(101) Bi2CoTi4 surface (space group I4/mcm), 8.7 Å thick film by HSE06 hybrid DFT -> computed energy gap 0.0 eV
(110) FeZn2 surface (space group I4/mmm), 5.5 Å thick film by r2SCAN meta-GGA (remark: doubtful) -> degree of spin polarisation around EF -46.49 %
Ba4In2O (space group I4_1/amd), Bi_In, on 1 of 8 sublattice sites by vdW-DF3-opt2 (remark: doubtful: it includes the strain energy of another functional's geometry) -> substitution energy -0.8 eV
(10-10) BiCY3 surface (space group P6_3/mmc), 5.8 Å thick film by MVS -> N(E) within ~0.2 eV of EF 0.499 states/eV per atom